## Ag5Au2Ge (space group Pbam)
r2SCAN results
electronic density of states at the Fermi level N(E_F): 0.31 per eV per atom

## Sc3Au (space group Immm)
r2SCAN results
electronic density of states at the Fermi level N(E_F): 0.71 per eV per atom